Simulation summary

transition-state theory on RPBE//r2SCAN+rVV10 run on clean Ir(111), reaction SiMe3* → SiMe2* + Me* (further dissociation; following SiMe3(NMe2) → SiMe3* + NMe2*; the grafted Si is bonded to one Ir of the surface), 1.02 nm² cell (remark: not checked against measurements) finished: log k (base 10, s⁻¹) relative to the beginning of the reaction pathway, T = 100 °C = 3.7, log k (base 10, s⁻¹) relative to the beginning of the reaction pathway, T = 200 °C = 5.5, log k (base 10, s⁻¹) relative to the beginning of the reaction pathway, T = 300 °C = 6.6, log k (base 10, s⁻¹) relative to the beginning of the reaction pathway, T = 400 °C = 7.5
transition-state theory on RPBE//r2SCAN+rVV10 run on clean Si(001)-2×1, strained by −1.5% in its plane, reaction C (adatom) + Si (top layer) → C (top layer) + Si (adatom) (an adatom's exchange into the top layer), 2.29 nm² cell (remark: not checked against measurements) finished: log10 k (k in s⁻¹) at 400 °C = 6.2, log10 k (k in s⁻¹) at 600 °C = 7.8, log10 k (k in s⁻¹) at 800 °C = 8.8, log10 k (k in s⁻¹) at 1000 °C = 9.5
transition-state theory on rev-vdW-DF2//r2SCAN+rVV10 run on Si₀.₅Ge₀.₅(100)-(2×1), with one H on each dimer atom, etch step (*Si)2GeF2 + HF(g) + H2O(g) → (*Si)GeF3 + *SiH + H2O(g) (HF breaking the Ge-Si back bond, with H2O as the proton's relay; once the site has reacted with 1 HF), at a site where one Ge atom starts bonded to F at 1.74, F at 1.76, Si at 2.39, Si at 2.39 Å, 1.22 nm² cell (remark: r2SCAN+rVV10 missed its lab check on barriers; a lower path may exist; one random arrangement of the alloy) finished: log10 of the rate coefficient in s⁻¹ for crossing the activation barrier from the adsorbed state, 25 °C = -16.1, log10 of the rate coefficient in s⁻¹ for crossing the activation barrier from the adsorbed state, 250 °C = -4.1, log10 of the rate coefficient in s⁻¹ for crossing the activation barrier from the adsorbed state, 600 °C = 2.3
transition-state theory on r2SCAN+rVV10 run on Mo(110) with a 0.5 ML p(2×1) O overlayer in threefold hollow sites, reaction MeOH → OMe* + H* (dissociative adsorption), 1.12 nm² cell (remark: this method missed its lab check on barriers) finished: lg(k/s⁻¹), adsorbed state → TS, at 100 °C = 10.1, lg(k/s⁻¹), adsorbed state → TS, at 200 °C = 10.7, lg(k/s⁻¹), adsorbed state → TS, at 300 °C = 11.1, lg(k/s⁻¹), adsorbed state → TS, at 400 °C = 11.4
transition-state theory on RPBE//r2SCAN+rVV10 run on otherwise H-covered Ge(110), reaction CH3* + H* → CH4(g) (recombinative desorption) at two bonded surface atoms (Ge-CH3 and Ge-H), 1.36 nm² cell (remark: r2SCAN+rVV10 missed its lab check on barriers; a higher saddle may lie on the way; the surface rearranged as it relaxed) finished: log10 k (k in s⁻¹) at 300 °C = -6.6, log10 k (k in s⁻¹) at 400 °C = -3.6, log10 k (k in s⁻¹) at 500 °C = -1.4
transition-state theory on rev-vdW-DF2//r2SCAN+rVV10 run on α-cristobalite SiO₂(101) with 4.9 single Si-OH groups per nm², reaction O-SiH(NMe2)2* + O3 → O-Si(NMe2)2(OOOH)* (oxidant's insertion; following O-H* + SiH(NMe2)3 → O-SiH(NMe2)2* + HNMe2; the grafted Si is bonded to one O of the surface), 1.63 nm² cell (remark: not checked against measurements; one determinant describes ozone poorly) finished: lg(k/s⁻¹), adsorbed state → TS, at 300 °C = 10.4, lg(k/s⁻¹), adsorbed state → TS, at 400 °C = 11.0
transition-state theory on HSE06-D3(BJ)//r2SCAN+rVV10 run on H-terminated Si(001)-(2×1) except at the reaction site, reaction GeH4(g) → GeH3* + H* (dissociative adsorption) at the two atoms of one dimer (bare Si and bare Si), 2.36 nm² cell (remark: r2SCAN+rVV10 missed its lab check on barriers) finished: lg(k/s⁻¹), adsorbed state → TS, at 800 °C = 10.8, lg(k/s⁻¹), adsorbed state → TS, at 1000 °C = 11.0
transition-state theory on RPBE//r2SCAN+rVV10 run on beta-Si₃N₄ (0001) surface, 6.0 NH₂/nm² + 6.0 NH/nm², reaction N-H* + AlEt3 → N-AlEt2* + C2H6 (first ligand exchange), 1.50 nm² cell (remark: r2SCAN+rVV10 missed its lab check on barriers) finished: lg(k/s⁻¹), adsorbed state → TS, at 100 °C = -2.2, lg(k/s⁻¹), adsorbed state → TS, at 200 °C = 1.0, lg(k/s⁻¹), adsorbed state → TS, at 300 °C = 3.0, lg(k/s⁻¹), adsorbed state → TS, at 400 °C = 4.4
transition-state theory on rev-vdW-DF2//r2SCAN+rVV10 run on bare m-HfO₂(-111), reaction MoCl5 → MoCl4* + Cl* (dissociative adsorption), 1.31 nm² cell (remark: r2SCAN+rVV10 missed its lab check on barriers) finished: lg(k/s⁻¹), adsorbed state → TS, at 100 °C = 8.1, lg(k/s⁻¹), adsorbed state → TS, at 200 °C = 9.0, lg(k/s⁻¹), adsorbed state → TS, at 300 °C = 9.6, lg(k/s⁻¹), adsorbed state → TS, at 400 °C = 10.0
transition-state theory on ωB97M-V//r2SCAN+rVV10 run on hydroxylated wurtzite ZnO(0001) with 5.6 bridging OH/nm², reaction O-H* + GaCl3 → O-GaCl2* + HCl (first ligand exchange), 1.08 nm² cell (remark: r2SCAN+rVV10 missed its lab check on barriers; the polar slab has an unscreened field; the products lie above the transition state; the saddle may be that of another motion) finished: log₁₀ of the first-order rate constant for crossing the barrier from an intermediate, in s⁻¹, at 100 °C = -11.7, log₁₀ of the first-order rate constant for crossing the barrier from an intermediate, in s⁻¹, at 200 °C = -6.2, log₁₀ of the first-order rate constant for crossing the barrier from an intermediate, in s⁻¹, at 300 °C = -2.6, log₁₀ of the first-order rate constant for crossing the barrier from an intermediate, in s⁻¹, at 400 °C = -0.1
transition-state theory on rev-vdW-DF2//r2SCAN+rVV10 run on hydroxylated cubic bixbyite In₂O₃(111) with 3.4 bridging OH groups per nm², reaction O-H* + InMe3 → O-InMe2* + CH4 (first ligand exchange), 1.78 nm² cell (remark: r2SCAN+rVV10 missed its lab check on barriers) finished: lg(k/s⁻¹), adsorbed state → TS, at 100 °C = 6.6, lg(k/s⁻¹), adsorbed state → TS, at 200 °C = 8.0, lg(k/s⁻¹), adsorbed state → TS, at 300 °C = 8.9, lg(k/s⁻¹), adsorbed state → TS, at 400 °C = 9.5
transition-state theory on RPBE//r2SCAN+rVV10 run on Al(111) with its terrace covered by 8.2 H per nm², etch step *AlH + *H → AlH2(g) (the Al is an adatom, and takes H from the terrace), 1.10 nm² cell (remark: not checked against measurements; the products lie above the transition state) finished: log10 k for crossing the barrier at 25 °C (k in s⁻¹) = 11.2
transition-state theory on r2SCAN+rVV10 run on Co(0001) with its terrace covered by 4.8 F per nm², etch step *CoF + *F → CoF2(g) (the Co is an adatom, and takes F from the terrace), 0.84 nm² cell (remark: not checked against measurements; the products lie above the transition state) finished: log10(k [s⁻¹]) from the initial minimum at 25 °C = 5.2, log10(k [s⁻¹]) from the initial minimum at 250 °C = 8.7, log10(k [s⁻¹]) from the initial minimum at 600 °C = 10.5
transition-state theory on ωB97M-V//r2SCAN+rVV10 run on β-phase Ga₂O₃(010) surface after hydroxylation, with areal densities of 5.8 nm⁻² for terminal OH and 5.8 nm⁻² for bridging OH, reaction O-H* + GaEt3 → O-GaEt2* + C2H6 (first ligand exchange), 1.37 nm² cell (remark: r2SCAN+rVV10 missed its lab check on barriers; a lower path may exist) finished: lg(k/s⁻¹), adsorbed state → TS, at 100 °C = 1.8, lg(k/s⁻¹), adsorbed state → TS, at 200 °C = 4.1, lg(k/s⁻¹), adsorbed state → TS, at 300 °C = 5.5, lg(k/s⁻¹), adsorbed state → TS, at 400 °C = 6.6
transition-state theory on r2SCAN+rVV10 run on clean Ru(0001), reaction Br* + H* → HBr (ligand's removal by adsorbed hydrogen; following HBr → Br* + H*), 1.01 nm² cell (remark: not checked against measurements; the products lie above the transition state) finished: log10 k (k in s⁻¹) at 100 °C = -18.4, log10 k (k in s⁻¹) at 200 °C = -11.4, log10 k (k in s⁻¹) at 300 °C = -6.9, log10 k (k in s⁻¹) at 400 °C = -3.7
transition-state theory on HSE06-D3(BJ)//r2SCAN+rVV10 run on GaAs(110), with one OH on each top Ga and one H on each top As, etch step *Ga + *OH + HF(g) + H2O(g) → *Ga-F + H2O(g) + H2O(g) (HF turning OH into H2O, with H2O as the proton's relay), 1.35 nm² cell (remark: not checked against measurements; the products lie above the transition state; the surface is metastable, as it has a lower form) finished: log10 of the rate coefficient in s⁻¹ for crossing the activation barrier from the adsorbed state, 25 °C = 8.6, log10 of the rate coefficient in s⁻¹ for crossing the activation barrier from the adsorbed state, 250 °C = 10.1, log10 of the rate coefficient in s⁻¹ for crossing the activation barrier from the adsorbed state, 600 °C = 10.9